Simulation summary

Q: What does r2SCAN meta-GGA give for tetragonal Bi<sub>2</sub>TaK<sub>3</sub>O<sub>9</sub> (P4/mmm) (remark: doubtful)?
A: The density of states within about 0.4 eV of the Fermi energy is 0.123 states/eV per atom.

Q: What does r2SCAN meta-GGA give for cubic TiRbCsCl<sub>6</sub> (F-43m) (on the lattice of CsRbZrCl6)?
A: The calculated band gap E<sub>g</sub> is 2.55 eV.